Calculated properties

| compound | symmetry | functional | calculated band-gap energy [eV] |
|---|---|---|---|
| LiCu₂Zn₂Ga | P-3m1 | DFT-r2SCAN | 0.00 |
| AgIn₃As₂Se₂ | P-4m2 | DFT-HSE06 | 0.49 |